DFT results

Within r²SCAN, Sb(Se) (3-fold site) in monoclinic Cs2BaCd2Se4 (space group C2/m, #12) (on 1 of 12 sublattice sites) is found to have a substitution energy E_sub of 2.40 eV.
Ta substituting for V (site 2 of 4) in ZrNb3V8 (space group P3m1) (1 in 24) was studied in HSE, where its substitution energy E_sub equals 0.23 eV.
Within PET-OMat-S (machine-learned potential), Nb(Hf) in orthorhombic HfTiTe4 (space group Imma, #74) (on 1 of 4 sublattice sites) is found to have a substitution energy E_sub of 1.40 eV.
Cd substituting for W in BaWO4 (space group C2/c) (1 in 4) was studied in HSE (remark: doubtful: it includes the strain energy of another functional's geometry), where its substitution energy E_sub equals 12.61 eV.
Sc(Cd) in chalcopyrite CdGeAs2 (space group I-42d, #122) (on 1 of 10 sublattice sites) was studied in r²SCAN, where its substitution energy E_sub equals -0.70 eV.
Ge substituting for Sb (site 1 of 3) in In7AlAs5Sb3 (space group Pm) (1 in 6) was studied in r²SCAN, where its substitution energy E_sub equals 1.07 eV.
Cd substituting for Mg (10-fold site) in BaMg8Al4 (space group I4/mmm) (1 in 32) was studied in SevenNet-0 (machine-learned potential), where its substitution energy E_sub equals -0.21 eV.
As(Cd) in NaCl-type CdS (on 1 of 27 sublattice sites) was studied in r²SCAN+D3(BJ) (remark: doubtful), where its substitution energy E_sub equals 1.93 eV.
S(P) in monoclinic CoPSe (space group P2_1/c, #14) (on 1 of 8 sublattice sites) was studied in HSE (remark: doubtful: it includes the strain energy of another functional's geometry), where its substitution energy E_sub equals 1.10 eV.
Within GGA-PBEsol, In(Au) (site 1 of 3) in orthorhombic Ba2Au4Sn3Sb (space group C222, #21) (on 1 of 12 sublattice sites) (remark: doubtful) is found to have a substitution energy E_sub of 0.18 eV.
Cs(Ba) (8-fold site) in tetragonal Ba3SiO5 (space group I4/mcm, #140) (on 1 of 12 sublattice sites) was studied in HSE (remark: doubtful: it includes the strain energy of another functional's geometry), where its substitution energy E_sub equals 4.71 eV.
Within GGA-PBEsol, S(Se) in tetragonal SnSe (space group I4/mmm, #139) (on 1 of 18 sublattice sites) is found to have a substitution energy E_sub of -0.05 eV.